First-principles data

According to r2SCAN on r2SCAN+rVV10 geometries, an unsupported (111) nanosheet comprising 6 cationic layers of m-HfO$_2$ (P21/c) (bare, Al_Hf and H_i co-doping, 1 and 1 per 49 Å² cell, dopants in the first cation layer at the surface) (remark: the same calculation in r2SCAN+rVV10 missed its lab check) has a dopant site energy relative to the mid-film position (negative = more stable) of -1.090 eV per Al.